Computed values

Crystal  Symmetry  System  Method  Remark  Result
ordered Hf$_{0.75}$Zr$_{0.25}$Se$_2$  C2/m, monoclinic  isolated sheet, 2 layers thick  r²SCAN+D3(BJ)  -  CBM depth below vacuum 5.06 eV
Ni$_2$FeMn  P4mm, tetragonal  -  DFT-PBE  -  formation energy from the elements 0.04 eV/atom
AuBiO$_3$ (010)  Ama2, orthorhombic  6.6 Å slab  DFT (LDA)  doubtful: it includes the strain energy of another functional's geometry  specific surface energy 0.95 J m⁻²
PbBrI  R3m, rhombohedral  isolated sheet, 1-layer-thick film  r²SCAN+rVV10  doubtful  CBM depth below vacuum 3.69 eV
ordered Zr$_{0.5}$Ti$_{0.5}$O$_2$ (110)  C2/m, monoclinic  3.7 Å slab  DFT-r2SCAN  -  E$_{vac}$ − E$_{VBM}$ 7.67 eV
ordered Mg$_{0.75}$Zn$_{0.25}$O  Pm$\bar{3}$m, cubic  Zn-site Al (AlZn), 1/4 substitution  PW91  doubtful: it includes the strain energy of another functional's geometry  substitutional energy -1.54 eV
SnMg$_3$Se$_4$  Pm$\bar{3}$m, cubic  -  DFT-PBE  -  cell volume per atom 22.9 Å³/atom
antimony trisulfide  -  isolated sheet  DFT-PBE  -  CBM depth below vacuum 5.20 eV